Computed values

FePd9Ag2 [P4/mmm], neutral H interstitial, 24-atom host supercell, chemical potentials taken from the elemental phases | r²SCAN (remark: doubtful: it includes the strain energy of another functional's geometry) | E_form -0.09 eV
In3NAsSb [Cm], neutral N monovacancy, 36-atom host supercell, chemical potentials taken from the elemental phases | HSE06 (remark: doubtful: it includes the strain energy of another functional's geometry) | E_form 0.06 eV
CsRbAgSb [P21/m], neutral Cs monovacancy, 32-atom host supercell, chemical potentials taken from the elemental phases | PBEsol+D3(BJ) (remark: doubtful: it includes the strain energy of another functional's geometry) | E_form 2.04 eV
YScInN3 [P2/m], neutral antisite In on the Y sublattice, 24-atom host supercell, chemical potentials taken from the elemental phases | LDA (remark: doubtful: it includes the strain energy of another functional's geometry) | E_form 4.34 eV
ordered In0.75Ga0.25P [I212121], neutral In monovacancy (site 2 of 3), 32-atom host supercell, chemical potentials taken from the elemental phases | PBEsol | E_form 4.08 eV
Hf2Ta3VC6 [P3m1], neutral Ta monovacancy (site 2 of 3), 48-atom host supercell, chemical potentials taken from the elemental phases | HSE06 (remark: doubtful: it includes the strain energy of another functional's geometry) | E_form 5.90 eV
Cs2Li2TiO4 [P-1], neutral Li monovacancy (4-fold site), 36-atom host supercell, chemical potentials taken from the elemental phases | r2SCAN+D3(BJ)-ATM (remark: doubtful: it includes the strain energy of another functional's geometry) | E_form 4.65 eV
SrGa4O7 [Pmn21], neutral Sr self-interstitial, 48-atom host supercell, chemical potentials taken from the elemental phases | SevenNet-0+D3(BJ) (machine-learned potential) | E_form -0.29 eV
Cd5Zn2S4Se3 [R3m], neutral Se monovacancy (site 1 of 3), 42-atom host supercell, chemical potentials taken from the elemental phases | r2SCAN+D4 | E_form 2.58 eV
La6SiP2S3 [C2/m], neutral Si self-interstitial, 36-atom host supercell, chemical potentials taken from the elemental phases | PET-OMAD-S (machine-learned potential) | E_form 0.30 eV
CdHgZn2S4 [Pm], neutral S vacancy (next to 1 Cd, 2 Hg and 1 Zn), 32-atom cell, from the pure elements | r²SCAN | E_form 1.20 eV
Li4Sr3Si2N6 [C2/m], neutral Sr monovacancy (16-fold site), 45-atom host supercell, chemical potentials taken from the elemental phases | PBEsol (remark: doubtful) | E_form 3.90 eV
CsRbAg2HfSe4 [P2], neutral Rb monovacancy, 36-atom host supercell, chemical potentials taken from the elemental phases | r²SCAN | E_form 3.26 eV
SnGe4SiN8 [F-43m], neutral O interstitial, 28-atom host supercell, chemical potentials taken from the elemental phases | r²SCAN | E_form 0.64 eV
Sc4As3Se [Cmmm], neutral As monovacancy (site 1 of 2), 32-atom host supercell, chemical potentials taken from the elemental phases | r2SCAN+D3(BJ)-ATM (remark: doubtful: it includes the strain energy of another functional's geometry) | E_form 4.09 eV
Ba2Pd6SiP [R-3m], neutral P interstitial, 30-atom cell, from the pure elements | PET-MAD-S 1.6 (machine-learned potential) | E_form 0.32 eV